First-principles data

When an O atom (neighbours Ga at 1.91 Å (which has 5 O), In at 2.07 Å (5 O), In at 2.17 Å (5 O); 2.17 Å from the defect) at an O vacancy (charge 0; the missing O was bonded to 3 In and 1 Ga; nearest metals In at 1.8 Å, In at 2.0 Å, Ga at 2.1 Å, In at 2.7 Å and Ga at 3.7 Å) in amorphous In-Ga oxide (In:Ga = 3:1) is calculated with r²SCAN with half a core hole (remark: such values missed their lab check; a learned potential made the glass; it may ionize in a larger cell), the O K-edge NEXAFS onset shift referenced to the same atom without the defect is -0.29 eV and the O K-edge absorption centroid shift relative to the same atom without the defect is -0.45 eV.
When an O atom (neighbours Ga at 1.82 Å (which has 4 O), Ga at 1.85 Å (4 O), In at 2.30 Å (4 O); 3.62 Å from the defect) at an O vacancy (charge 0; the missing O was bonded to 1 In and 3 Ga; nearest metals Ga at 1.4 Å, In at 2.0 Å, Ga at 2.3 Å, Ga at 2.6 Å and Ga at 3.5 Å) in a-InGaZnO (In:Ga:Zn = 1:2:1) is calculated with r²SCAN with a full core hole (remark: such values missed their lab check; a learned potential made the glass), the O K-edge NEXAFS onset shift referenced to the same atom without the defect is -0.41 eV and the O K-edge absorption centroid shift relative to the same atom without the defect is -0.08 eV.
We ran r²SCAN with half a core hole on an O atom (neighbours Ga at 1.80 Å (which has 4 O), Ga at 1.82 Å (3 O); 2.64 Å from the defect) at an O vacancy (charge 0; the missing O was bonded to 1 In and 2 Ga; nearest metals Ga at 1.3 Å, Ga at 1.8 Å, In at 2.4 Å, Ga at 3.3 Å and Ga at 3.6 Å) in non-crystalline In-Ga oxide of metal composition In:Ga = 1:5 (remark: such values missed their lab check; a learned potential made the glass) and found that its O K-edge NEXAFS onset shift referenced to the same atom without the defect is -1.26 eV and its O K-edge absorption centroid shift relative to the same atom without the defect is -0.32 eV.
When an O atom (of a hydroxyl; neighbours In at 2.03 Å (which has 4 O), In at 2.17 Å (6 O); H at 0.969 Å; 0.97 Å from the defect) at interstitial H (charge +1; as a hydroxyl; nearest metals In at 2.4 Å, In at 2.4 Å, In at 3.0 Å, Ga at 3.1 Å and Ga at 3.1 Å) in amorphous In-Ga oxide (In:Ga = 2:1) is calculated with r²SCAN with half a core hole (remark: such values missed their lab check; a learned potential made the glass), the O K-edge NEXAFS onset shift referenced to the same atom without the defect is 1.52 eV and the O K-edge absorption centroid shift relative to the same atom without the defect is 1.37 eV.
When an O atom (of a hydroxyl; neighbours Zn at 1.97 Å (which has 4 O), Ga at 2.21 Å (5 O), In at 2.25 Å (6 O); H at 0.968 Å; 0.97 Å from the defect) at interstitial H (charge +1; as a hydroxyl; nearest metals Zn at 2.5 Å, Ga at 2.7 Å, In at 2.8 Å, Zn at 2.9 Å and Zn at 3.0 Å) in underdense amorphous InGaZnO₄ of density 5.53 g/cm³ is calculated with r²SCAN with a full core hole (remark: such values missed their lab check; a learned potential made the glass), the O K-edge NEXAFS onset shift referenced to the same atom without the defect is 2.07 eV and the O K-edge absorption centroid shift relative to the same atom without the defect is 0.65 eV.